Compound & Symmetry & System & Theory & Remark & Result & expt. \\
\hline
Al6NbZr & Fm-3m & - & r2SCAN meta-GGA & - & bulk modulus K 122 GPa & - \\
Ba3SnTe & Pnma & - & HSE06 hybrid DFT & - & calculated bandgap energy 0.70 eV & - \\
B1 CdO & - & - & r2SCAN+rVV10 & - & theoretical density 8.28 g/cm^3; energy relative to the most stable decomposition products -347 meV atom⁻¹; atomization energy per atom 3.40 eV atom⁻¹ & density = 8.15 g/cm³ (293 K, crystalline), cohesive energy = 148 kcal/mol, or 3.209 eV per atom \\
Ge7As7P24 & P-1 & gap: HSE06, wavelength: 589, thickness: 500 & r2SCAN+rVV10 with independent particles and HSE06's gap, where absorption reaches 1 per μm & by direct transitions alone, 0.13 eV above the indirect gap & photon energy at which the absorption coefficient reaches 1 μm⁻¹ 0.79 eV & - \\